Computed values

When the elementary step CCF$_3$* + * → CCF$_2$* + F* on Ir(100) is calculated with RPBE//rev-vdW-DF2 (remark: not checked against measurements), the ΔE$_{rxn}$ (species adsorbed separately) is 0.43 eV. We ran RPBE//rev-vdW-DF2 on CH$_3$CH$_2$OH* dissociation to CH$_3$CH$_2$O* and H* on the Rh(111) surface at a Cp precoverage of 1.9 nm⁻² (1.57 nm² of surface per periodic cell) (remark: not checked against measurements) and found that its ΔE$_{rxn}$ (species adsorbed separately) is 0.07 eV. When HCl dissociation (HCl* → Cl* + H*) on RuAl(100), Al terminated, at a Cl precoverage of 5.6 per nm² (1.07 nm² of surface per periodic cell) is calculated with optB88-vdW//rev-vdW-DF2 (remark: not checked against measurements; an adsorbed state may be short-lived; the search may have missed a lower arrangement of the layer), the ΔE$_{rxn}$ (species adsorbed separately) is -1.04 eV. We ran RPBE//rev-vdW-DF2 on the surface dissociation step SiHF* + * → SiH* + F* on Co/Si-terminated CoSi$_2$(110) (remark: not checked against measurements) and found that its ΔE$_{rxn}$ (species adsorbed separately) is -0.26 eV. We ran RPBE//rev-vdW-DF2 on the reaction ZrCp2Cl2* + Al(CH3)2* → ZrCp2Cl* + Al(CH3)2Cl* on Al-terminated D023-ZrAl3(110) (remark: this method puts whole depositions too far uphill) and found that its ΔE$_{rxn}$ (species adsorbed separately) is -0.23 eV. When HCOOH(ads) → CHOH(ads) + O(ads) on acetylacetonate-covered Ru(0001) (2.5 ligands/nm²) (1.59 nm² cell, acac: acetylacetonate) is calculated with rev-vdW-DF2 (remark: not checked against measurements), the ΔE$_{rxn}$ (species adsorbed separately) is -0.64 eV. When the dissociation of adsorbed HCOOH to adsorbed HCO and OH on the Mo(110) surface with CH$_2$CHCHCH$_2$ preadsorbed at a coverage of 1.8 nm⁻² (1.12 nm² of surface per periodic cell) is calculated with r2SCAN+rVV10//rev-vdW-DF2 (remark: not checked against measurements; the layer has a lower arrangement that the search missed), the ΔE$_{rxn}$ (species adsorbed separately) is -1.69 eV. We ran r2SCAN+rVV10//rev-vdW-DF2 on the reaction Al(dmap)(CH3)2* → Al(dmap)(CH3)* + CH3* on Al-terminated θ-CuAl2(001) precovered with 3.3 dmap per nm² (1.83 nm² cell, dmap: 1-dimethylamino-2-propoxide) (remark: this method puts whole depositions too far uphill) and found that its ΔE$_{rxn}$ (species adsorbed separately) is 1.21 eV. When the reaction Si3H8* → SiH3SiH2* + SiH3* on Ni/Si-terminated NiSi(111) precovered with 1.3 iPr-amd per nm² (1.54 nm² cell, iPr-amd: N,N'-diisopropylacetamidinate) is calculated with optB88-vdW//rev-vdW-DF2 (remark: not checked against measurements; an adsorbed state may be short-lived; only a state on top of the layer, and a chemisorbed one may have been missed; it may split as it lands), the ΔE$_{rxn}$ (species adsorbed separately) is -1.44 eV.